## ZnAg5 (P4/mmm)
GGA-PBEsol results
density of states within about 0.2 eV of the Fermi energy: 0.272 states/eV per atom
ħω_p (directional average): 8.481 eV
ħω_p,ab: 8.444 eV
c-axis Drude plasma frequency: 8.555 eV
ρ × λ (directional average): 9.014 10⁻¹⁶ Ω m²
(ρλ)_ab: 8.791 10⁻¹⁶ Ω m²

## Y2InO (R-3m, No. 166)
r²SCAN results
density of states within about 0.2 eV of the Fermi energy: 0.352 states/eV per atom
average Fermi velocity: 5.106 10⁵ m/s
ħω_p (directional average): 3.952 eV
ħω_p,ab: 4.472 eV
c-axis Drude plasma frequency: 2.620 eV
ρ × λ (directional average): 19.68 10⁻¹⁶ Ω m²

## MoNiGa (P-62m, No. 189)
AM05 results
density of states within about 0.2 eV of the Fermi energy: 1.222 states/eV per atom

## Ta2W4Mo (R-3m), +1.6% uniaxial strain along [0001]
r²SCAN results
density of states within about 0.2 eV of the Fermi energy: 0.345 states/eV per atom
ΔE vs. the undeformed cell: 2.977 meV/atom
stress along the uniaxial loading direction (positive for tension): 3.660 GPa

## TiGe (P-6m2), on the lattice of SnGe
HSE results
density of states within about 0.2 eV of the Fermi energy: 0.515 states/eV per atom
spin polarization near the Fermi level: 99.69 %
largest on-site spin moment: 0.728 μ_B

## Au3P2 (P-4m2, No. 115)
GGA-PBEsol results
density of states within about 0.2 eV of the Fermi energy: 0.418 states/eV per atom
ħω_p (directional average): 6.872 eV
ħω_p,ab: 7.579 eV
c-axis Drude plasma frequency: 5.176 eV
ρ × λ (directional average): 9.473 10⁻¹⁶ Ω m²
(ρλ)_ab: 7.887 10⁻¹⁶ Ω m²

## BaScGa (P4/nmm, No. 129)
GGA-PBEsol results
density of states within about 0.2 eV of the Fermi energy: 0.585 states/eV per atom
GH: 17.77 GPa
Young's modulus E in the Hill approximation: 45.62 GPa
elastic tensor component C11: 64.89 GPa
elastic tensor component C12: 11.68 GPa
elastic tensor component C13: 26.85 GPa

## Nb4ZnC2P (P-6m2)
GGA-PBEsol results
density of states within about 0.2 eV of the Fermi energy: 0.312 states/eV per atom
GH: 125.0 GPa
Young's modulus E in the Hill approximation: 308.4 GPa
elastic tensor component C11: 363.4 GPa
elastic tensor component C12: 104.4 GPa
elastic tensor component C13: 127.5 GPa

## TiFeMo (Imma)
r²SCAN results
density of states within about 0.2 eV of the Fermi energy: 0.871 states/eV per atom

## Sc2ZnIn (Fm-3m), on the lattice of Sc2ZnAl
GGA-PBEsol results
density of states within about 0.2 eV of the Fermi energy: 0.778 states/eV per atom
average Fermi velocity: 2.543 10⁵ m/s
ħω_p (directional average): 2.950 eV
ρ × λ (directional average): 17.41 10⁻¹⁶ Ω m²

## HfTaAu (P4/nmm)
HSE12 results
density of states within about 0.2 eV of the Fermi energy: 0.465 states/eV per atom

## La2Cu2GeAl (P-6m2, No. 187)
SG4 results
density of states within about 0.2 eV of the Fermi energy: 0.845 states/eV per atom